Simulation summary

Within DFT-PBEsol, a neutral Ga interstitial in La2GaAl7 [P4mm] (30-atom cell) is found to have a near-Fermi-level density of states (DOS, window half-width ≈ 0.4 eV) of 0.495 states/eV per atom.